DFT results

According to DFT-r2SCAN, the S–Bi complex (S(Ge)–Bi(Ge)) in germanium (at the measured lattice, charge +1, C3v symmetry) has a mean S–Ge distance over 3 neighbors of the defect S atom in a 64-site cell with one k-point of 2.402 Å and a total magnetic moment (spin contribution) of 0 μB.